Computed values

formula; space group; case; method; density of states within about 0.2 eV of the Fermi level [states/eV per atom]
YGaGe(11-20) surface; P3m1, #156; 8.2 Å thick; r2SCAN+D3(BJ)-ATM; 0.400